Simulation summary

1. H-type La2Si2O7 (P-1), uniaxial [010] strain of +0.75%: HSE06 hybrid DFT computed Eg 6.8 eV
2. BeZn3Te4 (P-4m2): B3LYP computed Eg 2.9 eV